Computed values

compound  system  method  remark  result
near-interfacial O_i defect in an a-SiO2/a-InGaZnO4 stack  6.2 Å into the amorphous InGaZnO4 from interface 2, bonded to 1 In + 1 O + 1 Zn at charge +2, bonded to 2 Ga + 1 In + 1 Zn at charge -2, Fermi level at the VBM of amorphous InGaZnO4, against O2 molecules  DFT-r2SCAN  one site in one model; includes a wider rearrangement of the stack; not converged with the cell's size; its depth differs with its charge; not checked against measurements  formation energy (charge -2) 3.10 eV
Mo(110) with adsorbed ZnO  -  rev-vdW-DF2  this method missed its lab check; some starts fell apart, so it may be short-lived  formation energy (against Zn(s), H2O(g) and H2(g)) -0.78 eV